Calculations on cubic manganese nickel copper antimonide (Mn₂NiCuSb₂) (No. 216) with DFT-r2SCAN yield a shear modulus G of 50 GPa and a tensile modulus of 130 GPa.